Simulation summary

With r2SCAN meta-GGA, we obtain for BaGe(AsO$_{4}$)$_{2}$ in C2/m, monoclinic an rms vibrational amplitude of As in the a direction at 298 K of 0.074 Å, a square root of the b-axis mean-square displacement of As at 298 K of 0.066 Å, a 298 K rms displacement ⟨u_c²⟩^(1/2) of arsenic atoms of 0.071 Å, an rms vibrational amplitude of O in the a direction at 298 K of 0.100 Å, a square root of the b-axis mean-square displacement of O at 298 K of 0.107 Å and a 298 K rms displacement ⟨u_c²⟩^(1/2) of oxygen atoms of 0.094 Å.

Calculations on PdSe$_{2}$O$_{5}$ in C2/c, monoclinic with r²SCAN+rVV10 yield an rms vibrational amplitude of Pd in the a direction at 298 K of 0.096 Å, a square root of the b-axis mean-square displacement of Pd at 298 K of 0.094 Å, a 298 K rms displacement ⟨u_c²⟩^(1/2) of palladium atoms of 0.113 Å, an rms vibrational amplitude of Se in the a direction at 298 K of 0.097 Å, a square root of the b-axis mean-square displacement of Se at 298 K of 0.094 Å and a 298 K rms displacement ⟨u_c²⟩^(1/2) of selenium atoms of 0.114 Å.

Calculations on ordered W$_{0.875}$Mo$_{0.125}$ in R$\bar{3}$m, rhombohedral with r2SCAN meta-GGA yield a 298 K rms displacement ⟨u_c²⟩^(1/2) of tungsten atoms of 0.047 Å, an rms thermal displacement of W atoms normal to the c axis at 298 K of 0.046 Å, a 298 K rms displacement ⟨u_c²⟩^(1/2) of molybdenum atoms of 0.049 Å and an rms thermal displacement of Mo atoms normal to the c axis at 298 K of 0.048 Å.

Calculations on NASICON-type KSn$_{2}$(PO$_{4}$)$_{3}$ with r2SCAN meta-GGA yield a 298 K rms displacement ⟨u_c²⟩^(1/2) of potassium atoms of 0.088 Å, an rms thermal displacement of K atoms normal to the c axis at 298 K of 0.200 Å, a 298 K rms displacement ⟨u_c²⟩^(1/2) of tin atoms of 0.059 Å, an rms thermal displacement of Sn atoms normal to the c axis at 298 K of 0.066 Å, a 298 K rms displacement ⟨u_c²⟩^(1/2) of phosphorus atoms of 0.067 Å and an rms thermal displacement of P atoms normal to the c axis at 298 K of 0.068 Å.